Calculated properties

formula & symmetry & system & functional & remark & result \\
\hline
trigonal tantalum heminitride & No. 164 & freestanding 2.45 nm thick membrane with (0001) surface orientation, made, slab of 15 atomic planes cleaved to leave Ta 1.26 Å above the underlying N plane on each face, conduction along [11-20] at 300 K & PBEsol on rescaled r2SCAN geometries & not checked against measurements & width-normalized ballistic conductance 17.7 G₀/nm; area-normalized ballistic conductance 0.564 ×10¹⁵ S/m²; ratio of ballistic conductance per cross-sectional area to that of the bulk 0.816; conductivity relative to bulk at the same constant relaxation time 0.653 \\
orthorhombic titanium disilicide & No. 70 & freestanding 1.24 nm thick membrane with (010) surface orientation, made, a the smallest lattice constant and c the largest, thickness 18 atomic layers, Si outermost on each face with the cut 0.72 Å above the next Ti layer, ordered one-sided adsorption of 4.9 H atoms per square nanometer on top, conduction parallel to [100] at 300 K & r²SCAN & not checked against measurements & width-normalized ballistic conductance 8.09 G₀/nm; area-normalized ballistic conductance 0.507 ×10¹⁵ S/m²; ratio of ballistic conductance per cross-sectional area to that of the bulk 0.758; conductivity relative to bulk at the same constant relaxation time 0.497; ballistic conductance relative to the clean film along the same crystal direction 0.876 \\
TaN & Fm-3m & free-standing 1.91 nm thick (111) film, 15 atomic layers, both faces Ta-terminated, 300 K, current along [10-1] & PBEsol on rescaled r2SCAN geometries & not checked against measurements & width-normalized ballistic conductance 23.5 G₀/nm; area-normalized ballistic conductance 0.961 ×10¹⁵ S/m²; ratio of ballistic conductance per cross-sectional area to that of the bulk 0.577; conductivity relative to bulk at the same constant relaxation time 0.380 \\